## adsorbed atomic Au on the Al-terminated surface of (001)-oriented P21/m AuAl, ideal bulk cut, most stable termination, unit cell with β = 92°
DFT-PBEsol results
remark: not checked against measurements; its lowest form is Al vacancy plus Al adatom plus Au adatom; this ideal face wouldn't be stable in equilibrium
300 °C effective formation energy referred to the bulk crystal at stoichiometry: 0.32 eV

## CH<sub>3</sub>-functionalized a-SiO<sub>2</sub> with 4.1 Si-CH<sub>3</sub> sites per nm², O atom (in OH; bonded to H, and to Si of the surface; donating an H bond to O) of reacted H2O2 (split into OH (on Si) and CH4O (with CH3 from the slab, with no bond to the surface)), coverage = 0.69/nm2
HSE06 ΔSCF on r2SCAN+rVV10 geometries results
remark: its lab check passed, but had no case like this; one small patch, and a learned potential made the glass; other products may be lower
oxygen 1s ionisation energy referred to the adsorbate-free surface's vacuum level after calibration against a single measured line: 536.95 eV
O 1s relative binding energy (substrate line set to zero): -0.33 eV